Calculated properties

- CrHf5N6 (space group P2/m, #10), neutral interstitial N, 24-atom supercell: HLE17 density of states within about 0.4 eV of the Fermi level 0.330 states/eV per atom, spin polarisation near the Fermi level 21.33 %, net spin moment of the cell 6.41 μB, largest spin moment on one atom 3.244 μB
- AgS2Y, slab cut parallel to the (001) plane, roughly 12 angstroms thick, using the ordered phase's crystallographic axes, outermost sulfur atoms replaced by tellurium: HSE ionization potential 6.09 eV
- Nb2WMo8 (space group C2/m), (001) surface, 13.6 Å film: r²SCAN+SOC work function 3.64 eV
- MoNi2Ru2 (space group I4mm, #107): SevenNet-0 (machine-learned potential) lowest optical phonon at the zone centre (negative if imaginary) 87.73 cm⁻¹
- S8Ta2VW (space group P3m1, #156), Sb substitutional on S (site 6 of 8), 1 in every 24 substituted: HISS net spin moment of the cell 8.762 μB, largest spin moment on one atom 1.212 μB
- Hf6NiSe2(10-10) surface (space group P-62m, #189), 6.3 Å thick: PET-OMat-S (machine-learned potential) surface energy 1.04 J/m²
- AlCuNb (space group I4mm, #107), neutral interstitial H, 27-atom simulation cell, with respect to the elemental phases: HSE (remark: doubtful: it includes the strain energy of another functional's geometry) defect formation energy -0.04 eV
- BiCuSr (space group P6_3/mmc, #194), Cd substitutional on Cu, 1 in every 8 substituted: vdW-DF2 substitution energy 0.52 eV
- Ba2CaAu (space group R3m), Rb substituting for Ba (12-fold site), 12.5% Rb: GGA-PBEsol density of states within about 0.4 eV of the Fermi level 1.042 states/eV per atom
- RhRu5(11-20) surface (space group P-6m2, #187), 8.1 Å thick: optB88-vdW work function 4.77 eV
- Ba5S6Sr (space group C2/m, #12): r²SCAN+D3(BJ)-ATM theoretical band gap 2.59 eV
- ZrRh5Si (space group P4/mmm), Ag substituting for Rh (11-fold site), 1 in 20: r²SCAN+rVV10 (remark: doubtful: it includes the strain energy of another functional's geometry) substitution energy 0.88 eV